Computed values

We ran DFT (r2SCAN) on an O vacancy with added 2 H near the interface of amorphous SiO2 on β-Ga2O3(-201) (1.0 Å into the β-Ga2O3 from interface 1) (remark: one site in one model; the passivant doesn't stay bonded at the defect; a nearby site is lower; a lower state of another sort isn't counted; includes a wider rearrangement of the stack; its depth differs with its charge; not checked against measurements) and found that its binding energy (positive if bound) relative to 2 separate atoms of interstitial H 5.2 Å into the β-Ga2O3 (Fermi level at the VBM of β-Ga2O3) is 0.04 eV.